Calculated properties

Compound & Case & Method & Remark & Result \\
\hline
self-trapped holes (a peroxide at charge +2) in amorphous Ga-Zn oxide (Ga:Zn = 1:2) & averaged over sites at the valence band maximum, Fermi level at the CBM, relative to the defect-free film & r²SCAN & a learned potential made the glass; not checked against measurements, and a related check on crystals missed & formation energy at charge +2 3.79 eV \\
HCOO on Rh(211) in the presence of preadsorbed Cp (1.7 × 10¹⁴ cm⁻²) & periodic surface cell of 1.78 square nanometres & optB88-vdW//rev-vdW-DF2 & the same calculation in rev-vdW-DF2 missed its lab check on clean surfaces; the search may have missed a lower arrangement of the layer & formation energy w.r.t. H$_2$O(g) + CH$_4$(g) + H$_2$(g) 0.49 eV \\
interstitial oxygen near the interface between amorphous Al$_2$O$_3$ and the underlying amorphous InGaZnO$_4$ & 4.1 Å into the amorphous InGaZnO4 from interface 2, bonded to 1 Ga + 1 O + 1 Zn at charge 0, bonded to 1 Al + 2 In + 1 Zn at charge -2, Fermi level at the VBM of amorphous InGaZnO4, against O2 molecules & HISS & one site in one model; includes a wider rearrangement of the stack; not converged with the cell's size; its depth differs with its charge; not checked against measurements & formation energy of the defect with charge q = -2 4.86 eV \\
SiH3 adsorbed on Si-terminated Mo3Si(110) precovered with 7.4 CH3 per nm² & 1.35 nm² cell & optB88-vdW//rev-vdW-DF2 & the same calculation in rev-vdW-DF2 missed its lab check on clean surfaces; the layer rearranges into a lower form than its reference & energy of formation from SiH$_4$(g) and H$_2$(g) -0.24 eV; ΔE$_{ads}$ relative to the clean surface (positive = weaker adsorption) 0.75 eV \\
interstitial oxygen near the interface between amorphous HfO$_2$ and the underlying amorphous In$_2$O$_3$ & 1.0 Å into the amorphous In2O3 from interface 1, bonded to 1 Hf + 2 In at charge +2, bonded to 2 Hf + 2 In at charge -2, Fermi level at the VBM of amorphous In2O3, against O2 molecules & HSE & one site in one model; the defect moves or rebonds away from this site; not checked against measurements & formation energy of the defect with charge q = +2 -1.66 eV \\
CCHCHCHO on Pt(111) & - & rev-vdW-DF2 & this method missed its lab check & formation energy w.r.t. CH$_4$(g) + H$_2$O(g) + H$_2$(g) 4.71 eV \\
Si vacancy near the HfSiO$_4$/Si(001) interface & 1.8 Å deep on the Si side of interface 1, upper Si(001)/HfSiO$_4$, 4-fold Si-bonded site, Fermi level at the valence-band maximum of Si, relative to Si & r²SCAN & one site in one model; the defect moves or rebonds away from this site; not converged with the cell's size; not checked against measurements & formation energy of the defect with charge q = -2 4.00 eV \\
NH$_2$ adsorbed on Si-terminated TaSi$_2$(10-12) precovered with 7.9 N per nm² & periodic surface cell of 1.53 square nanometres & r2SCAN+rVV10//rev-vdW-DF2 & the same calculation in rev-vdW-DF2 missed its lab check on clean surfaces; the surface itself rearranges; the search may have missed a lower arrangement of the layer; may include a further rebuilding of the surface & energy of formation from NH$_3$(g) and H$_2$(g) -1.60 eV; ΔE$_{ads}$ relative to the clean surface (positive = weaker adsorption) -0.24 eV \\
interstitial O near the interface of amorphous SiO2 on amorphous InGaZnO4 (model 2) & 0.4 Å into the amorphous SiO2 from interface 2, bonded to 2 O at charge +2, bonded to 1 Si + 2 Zn at charge -2, Fermi level at the VBM of amorphous InGaZnO4, against O2 molecules & r²SCAN & one site in one model; includes a wider rearrangement of the stack; not checked against measurements & formation energy of the defect with charge q = -1 1.84 eV \\
interstitial hydrogen near the interface between amorphous Al$_2$O$_3$ and the underlying amorphous SiO$_2$ & depth of 1.5 Å in amorphous Al$_2$O$_3$ from interface 1, 1 O neighbor(s) in charge state +1, 2 Al neighbor(s) in charge state -1, E$_F$ = E$_{VBM}$ of a-Al$_2$O$_3$, referenced to molecular H$_2$ & r²SCAN & one site in one model; its depth differs with its charge; not checked against measurements & formation energy of the defect with charge q = +1 -2.25 eV; formation energy of the defect with charge q = -1 3.60 eV \\
nitrogen substituting for oxygen in amorphous InGaZnO$_4$ with a low density of 4.75 g/cm³ & parent site O, CN = 3: Ga 1.84 Å, In 2.04 Å, In 2.11 Å, Fermi level: CBM, references: ½N$_2$, ½O$_2$ & HISS & a learned potential made the glass; not checked against measurements, and a related check on crystals missed; one site in one model & formation energy at charge +1 5.46 eV \\
SiF$_3$ on Ir(100) & - & optB88-vdW//rev-vdW-DF2 & the same calculation in rev-vdW-DF2 missed its lab check & formation energy w.r.t. HF(g) + SiH$_4$(g) + H$_2$(g) -5.40 eV \\